Simulation summary

Compound, Space group, Theory, Result, experiment
RuCaBaO4, I4mm, DFT (PBEsol), density 5.984 g/cm³; mean distance to the nearest neighbour 2.116 Å; lattice constant a 3.858 Å; lattice constant c 12.77 Å; mean distance from the Ba site to its first shell of neighbours 2.458 Å, -
Ho2O2Te, P-3m1, DFT (PBEsol), density 8.765 g/cm³; mean distance to the nearest neighbour 2.441 Å; lattice constant a 3.801 Å; lattice constant c 7.410 Å; mean distance from the Te site to its 6 nearest neighbours 3.191 Å, -
HfSnSi2O8, Cm, DFT (r2SCAN), density 6.600 g/cm³; mean distance to the nearest neighbour 1.824 Å; lattice constant a 9.036 Å; lattice constant b 5.957 Å; lattice constant c 9.853 Å; β of the conventional cell 114.0 °, -
MgHgTe2, Imma, DFT (r2SCAN), density 7.099 g/cm³; mean distance to the nearest neighbour 2.885 Å; lattice constant a 8.584 Å; lattice constant b 11.88 Å; lattice constant c 8.807 Å, -
HfGeO4, I-4m2, DFT-LDA, density 7.283 g/cm³; mean distance to the nearest neighbour 1.913 Å; lattice constant a 3.778 Å; lattice constant c 10.07 Å; mean distance from the Ge site to its 6 nearest neighbours 1.911 Å, -
ZnGa3, Pm-3m, DFT (PBEsol), density 6.814 g/cm³; mean distance to the nearest neighbour 2.871 Å; lattice constant a 4.060 Å; mean distance from the Ga site to its 12 nearest neighbours 2.871 Å, -
InSbSe2Te, R3m, PBE+D3(BJ), density 6.376 g/cm³; mean distance to the nearest neighbour 2.845 Å; lattice constant a 4.080 Å; lattice constant c 28.30 Å; mean distance from the In site to its 6 nearest neighbours 2.813 Å, -
PtB, P63/mmc, DFT (PBEsol), density 15.76 g/cm³; mean distance to the nearest neighbour 2.080 Å; lattice constant a 3.690 Å; lattice constant c 3.678 Å; mean distance from the Pt site to its 6 nearest neighbours 2.321 Å, "density 17.253 g/cm³ (X-ray), a = 3.358, c = 4.058 Å (anti-NiAs type, 298 K)"